According to PBEsol, Pd6ZnBBi (P-6) has an energy of formation of -0.3 eV per atom.

At the PBEsol level, In2CrO6 (P-31m) (-3% uniaxial strain along [0001]) shows a mean transverse strain of 0.877 %.

At the PBEsol level, a free-standing 2D crystal of Sc2Te3 (uniaxial strain of +2% parallel to the shortest primitive vector) shows an electron affinity of 4.8 eV.

According to PBEsol, Ga2AlN3 (P63mc) has a mean electron mass of 0.22 electron masses.